Calculated properties

La4BiTeSe2 (space group P2/m) | r²SCAN+rVV10 | ρ × λ (worst axis) 34.9 ×10⁻¹⁶ Ω m²